Simulation summary

Q: What does WC give for the (100) As2BaMgSn surface in Cmc2_1, orthorhombic (d_slab = 4.5 Å)?
A: The ionization potential is 3.3 eV.

Task: estimate the PBEsol+D3 result for Ba2InGa3O8 in R-3m (remark: doubtful: it includes the strain energy of another functional's geometry).
Answer: ΔEf -2.2 eV/atom